Computed values

At the HSE06 level, a complex of tantalum substituting for hafnium and calcium substituting for hafnium in monoclinic hafnium(IV) oxide (charge -2, spin 1/2, about C1 symmetry, nucleus: Hf with 7 O at 2.06 to 2.25 Å, 3.43 Å from the atom with the most spin) (remark: hardly checked against measurements for such a metal; the isotropic part lacks core polarization) shows a Hf-177 isotropic HFCC of 9.65 MHz and an axial part (A∥ − A$_{iso}$)/2 of the ¹⁷⁷Hf hyperfine tensor of 0.34 MHz.
According to HSE06, a complex of lanthanum substituting for zirconium and fluorine substituting for oxygen in HfZrO$_4$ (hafnium zirconate) [#7] (polar orthorhombic phase, Hf and Zr in alternate (001) planes, charge +1, spin 1/2, on the O site with 2 Hf and 1 Zr at a mean 2.11 Å, about C1 symmetry, nucleus: Hf with 7 O at 2.01 to 2.33 Å, 2.09 Å from the atom with the most spin) (remark: a lower, rearranged state exists; the isotropic part lacks core polarization) has a Hf-177 isotropic HFCC of -24.7 MHz and an axial part (A∥ − A$_{iso}$)/2 of the ¹⁷⁷Hf hyperfine tensor of -1.03 MHz.